r2SCAN+rVV10 run on ICl3 [P-1, #2] finished: conduction-band effective mass = 1.07 m_0
DFT-r2SCAN run on BaSbO3 [Fm-3m, #225] finished: conduction-band effective mass = 0.29 m_0